- Ba2CrNbO6 (Fm-3m), point defect Co_{Cr}, 1 in 4: rVV10 (remark: not the ground state) M_tot per cell 9.001 μB, maximum atom-resolved spin moment 2.578 μB
- post-titanite CaGe2O5, point defect In_{Ge} (6-fold site), 1 in 8: DFT (r2SCAN) M_tot per cell 1 μB, maximum atom-resolved spin moment 0.216 μB